* EuOCl (space group R-3m): LDA (VWN) magnetization M 2.00 μB per atom
* W4CuAgAl6 (space group C2/m): PBEsol (remark: without LO-TO splitting) maximum zone-center phonon frequency (no LO-TO splitting) 371 cm⁻¹
* CAl4Cl6O (space group R3m, #160): RS-DDH calculated lowest direct bandgap 4.431 eV
* ScAu2Cd (space group Fm-3m, #225), on the lattice of CeAu2Cd: rev-vdW-DF2 electronic DOS in a window of about ±0.2 eV centered on the Fermi energy 0.642 states/eV per atom, mean carrier speed at the Fermi energy 6.055 10⁵ m/s